Simulation summary

SrGa2(P2O7)2 (P-1), holes
functional: HSE06 with spin–orbit coupling
remark: The holes are so heavy that they may hop rather than move in bands, which the calculation assumes
S at carrier concentration 1e+18 cm⁻³ and T = 300 K: 709 uV/K
S at carrier concentration 1e+19 cm⁻³ and T = 300 K: 511 uV/K
S at carrier concentration 1e+20 cm⁻³ and T = 300 K: 314 uV/K
S at carrier concentration 1e+21 cm⁻³ and T = 300 K: 126 uV/K

MgCdSeS (R3m)
functional: r2SCAN and r2SCAN+rVV10
highest polar longitudinal optical phonon frequency: 356 1/cm